Calculated properties

1. Ti₃Al(0001) covered by Ag(111): r2SCAN+rVV10 work of separation 3.18 J/m², shortest distance across 2.80 Å, contact potential 0.187 eV
2. ZrSi₂ on BP(001): r2SCAN with HSE06 band edges (remark: this method failed a lab check: a barrier's change between two contacts on one III–V crystal; this method failed a lab check: a barrier's change between two nitrides or other such compounds on Si or Ge) electron barrier 1.37 eV, hole barrier 0.582 eV
3. P-3m1 CaI2(0001) on Fdd2 Sr3P4(010): r2SCAN+rVV10 work of separation 0.233 J/m², shortest distance across 3.49 Å, interface dipole -0.0937 eV
4. Fd-3m ZrMo2(111) on P-3m1 Nd2O2S(0001): r2SCAN+rVV10 (remark: this method failed a lab check: work of separation) work of separation 1.86 J/m²
5. Fm-3m Pd(111) on P-3m1 Ba5Nb4O15(0001): r2SCAN+rVV10 with HSE06 band edges (remark: this method failed a lab check: a barrier's change between two metals on one substrate) electron barrier 1.14 eV, hole barrier 2.96 eV
6. NaBr(100) covered by Sc₂O₂S(0001): r2SCAN+rVV10 work of separation 0.265 J/m², shortest distance across 2.72 Å, interface dipole 0.0524 eV
7. AlAs0.5625P0.4375/Al0.375Ga0.625As on GaAs(110): HSE06 + SOC electron barrier from the first layer into the second 0.341 eV, hole barrier from the first layer into the second -0.519 eV, computed first layer's gap 1.99 eV, computed second layer's gap 1.81 eV
8. Fm-3m Au(100) on F-43m Li2AgSb(100): r2SCAN+rVV10 (remark: this method failed a lab check: work of separation) work of separation 1.86 J/m²
9. Co₃Au/a-Al₂O₃ interface: r2SCAN with HSE06 band edges (remark: a learned potential made the glass; doubtful) hole barrier 3.72 eV
10. GaAs(100) covered by BeSe(100): r2SCAN+rVV10 shortest distance across 2.17 Å
11. interface of La₀.₅Y₀.₅LuO₃ with LaScO₃, pseudomorphic on Ba₀.₅Sr₀.₅Zr₀.₅Sn₀.₅O₃(001): a dielectric-dependent hybrid + SOC hole barrier from the first layer into the second 0.386 eV, computed first layer's gap 6.42 eV, computed second layer's gap 6.06 eV
12. Ag(110) contact on BiFeO₃(112̄0): r2SCAN+rVV10 with HSE06 band edges (remark: this method failed a lab check: a barrier's change between two metals on one substrate) electron barrier 0.992 eV, hole barrier 2.39 eV
13. Be₃Ti/a-ZrO₂ interface: r²SCAN (remark: a learned potential made the glass; this method failed a lab check: effective work function on HfO₂) effective work function 3.84 eV
14. P63/mmc Sr(10-10) on P63/m Ti3Se4(11-20): r2SCAN+rVV10 work of separation 1.29 J/m², shortest distance across 3.01 Å, contact potential -1.82 eV
15. CaO(100) covered by CuAl(112̄): r2SCAN+rVV10 (remark: this method failed a lab check: work of separation) work of separation 1.11 J/m²
16. cubic CdS(110) covered by Co₂B(101): r2SCAN+rVV10 shortest distance across 2.02 Å, interface dipole -0.220 eV
17. Pm-3m AuZn(100) on P4mm BaTiO3(100): r2SCAN+rVV10 (remark: this method failed a lab check: work of separation) work of separation 1.28 J/m²
18. Ga₂AsP(100) [zincblende (110)] covered by cubic HfO₂(110): r2SCAN+rVV10 with HSE06 band edges valence offset (film less substrate) -2.80 eV, conduction offset (film less substrate) 0.875 eV
19. InGaN₂(100) [wurtzite (11-20)] covered by Ga₂AsP(100) [zincblende (110)]: r2SCAN+rVV10 work of separation 1.27 J/m², shortest distance across 1.78 Å, interface dipole 0.638 eV
20. Sb₂Te(0001) contact on SrCuAs(112̄0): r2SCAN+rVV10 with HSE06 band edges (remark: this method failed a lab check: a barrier's change between two metals on one substrate) electron barrier 0.476 eV, hole barrier 0.0481 eV
21. Ni₃Ge(110) contact on YTaO₄(001): r2SCAN+rVV10 with HSE06 band edges (remark: this method failed a lab check: a barrier's change between two metals on one substrate) electron barrier 1.43 eV, hole barrier 4.20 eV
22. body-centered cubic W(111) covered by HfTe₂(0001): r2SCAN+rVV10 work of separation 1.54 J/m², shortest distance across 2.60 Å, contact potential 0.530 eV
23. CuGaSe₂(110) covered by SnO(001): r2SCAN+rVV10 work of separation 0.434 J/m², shortest distance across 2.57 Å, interface dipole -0.939 eV
24. Pm-3m NbRh3(100) on I41/a CaZnF4(001): r2SCAN+rVV10 with HSE06 band edges (remark: this method failed a lab check: a barrier's change between two metals on one substrate) electron barrier 2.85 eV, hole barrier 4.97 eV
25. SrTiO₃(100) covered by CuS₂(100): r2SCAN+rVV10 shortest distance across 2.68 Å, interface dipole -0.616 eV
26. PdSe₂ monolayer/Ti(101̄0): r2SCAN+rVV10 (remark: the sheet didn't stay whole) unrelaxed work of separation 6.23 J/m², spacing 1.17 Å, work function of the contact 4.06 eV, change of vacuum level on adding the sheet 1.17 eV
27. Cmc21 HfGeTe4(010) on Fd-3m Ge(110): r2SCAN+rVV10 work of separation 0.606 J/m², shortest distance across 2.74 Å, interface dipole -0.341 eV
28. Mg3Se2S in Cc: HSE06 with spin-orbit coupling where it matters, at 300 K density-of-states mass of the electrons in HSE06 0.23 mₑ
29. 1L-WS₂/1L-GeSe: r2SCAN+rVV10 with HSE06 band edges (remark: this method failed a lab check: barrier for holes) hole barrier from the lower sheet into the upper 0.824 eV
30. KI(110) covered by Al(111), coincidence cell 3: r2SCAN+rVV10 (remark: this method failed a lab check: work of separation) work of separation 0.285 J/m²
31. BaMoO₄(001) covered by RuAl(100), coincidence cell 3: r2SCAN+rVV10 shortest distance across 1.92 Å, interface dipole 0.674 eV
32. InSb/MgTe on InSb(110): HSE06 + SOC (remark: this method failed a lab check: barrier for electrons) electron barrier from the first layer into the second 1.31 eV